crystal; symmetry; method; remark; energy of mixing from NbPt and NbNi in the Pmma structure [meV/atom]
Nb2NiPt; C2/m; DFT-r2SCAN; doubtful: the cell and its end members may not have kept one structure; 15.57